## bulk solid GeBr₄, molecular crystal, space group Pa-3, 8 formula units per primitive cell
r²SCAN+rVV10//rev-vdW-DF2 results
remark: the same calculation in rev-vdW-DF2 missed its lab check on differences between like compounds
ΔE_sub (static, no vibrations): 62.8 kJ mol⁻¹
ΔH_sub(298 K): 57.9 kJ mol⁻¹

## c-silicon, Pt_Si–Ga_Si complex, μ_tot(q = 0) = 1 μB, μ_tot(q = -1) = 0 μB
HISS results
remark: the spin is unsure; from an extrapolated curve; such barriers missed their lab check, and real ones can be far lower
classical electron-capture energy barrier from the crossing of the configuration-coordinate curves, initial charge 0: 0.16 eV